When cesium potassium uranium bromide (CsKUBr6) (F-43m) is calculated with r²SCAN, the max. atomic spin moment m_s is 2.135 Bohr magnetons.

We ran optB86b-vdW on nickel aluminum germanide (Ni5Al2Ge) (C2/m) and found that its electronic DOS in a window of about ±0.4 eV centered on the Fermi energy is 0.574 states/eV per atom.